Computed values

According to mTASK, an atomically thin sheet of ScTeI [#59] (1 ML) has an ionisation energy of 5.53 eV.
According to DFT-LDA, a MgPbS2(11-20) slab [#166] (7.8 Å thick) has an ionisation energy of 5.34 eV.
According to r2SCAN+rVV10, an atomically thin sheet of MnC2O6 [#148] (1 ML) has an ionisation energy of 8.12 eV.
According to DFT-LDA, a Mg2GeSiO6(010) slab [#14] (10.1 Å thick) has an ionisation energy of 6.56 eV.
At the DFT (PBEsol) level, a neutral Zr vacancy in a sheet of ZrBrCl (36-atom cell) shows an ionisation energy of 4.55 eV.
At the HISS level, the (001) surface of clinopyroxene CaZnGe2O6 [C2/c] (5.2 Å film) shows an ionisation energy of 8.15 eV.
According to hybrid DFT (HSE06), an AuCrTe2(11-20) slab [#166] (7.9 Å thick) has an ionisation energy of 5.37 eV.
At the LDA+U level, a K2NiO2(110) slab [#139] (5.5 Å thick) shows an ionisation energy of 4.17 eV.
According to DFT (r2SCAN), a MgHgSe2(010) slab [#8] (8.6 Å thick) has an ionisation energy of 6.11 eV.
At the DFT (PBEsol) level, an anti-Ruddlesden-Popper Na4OI2(100) slab (6.9 Å thick) shows an ionisation energy of 4.42 eV.
According to vdW-DF2, the (010) surface of CuIrS2 [P21/m] (12.5 Å film) has an ionisation energy of 5.55 eV.
According to sX-LDA, a TlAlPo2(101) slab [#140] (10.7 Å thick) has an ionisation energy of 5.00 eV.
According to HISS, a ScPdP(001) slab [#62] (3.7 Å thick) has an ionisation energy of 3.89 eV.
At the DFT-LDA level, a CdO(10-11) slab [#194] (8.2 Å thick) shows an ionisation energy of 6.19 eV.
At the hybrid DFT (HSE06) level, an antimony substitutional on selenium in a sheet of MoSSe (1 of 12 replaced) (remark: doubtful) shows an ionisation energy of 5.83 eV.
At the hybrid DFT (HSE06) level, a Sr2P(11-20) slab [#166] (8.9 Å thick) shows an ionisation energy of 2.52 eV.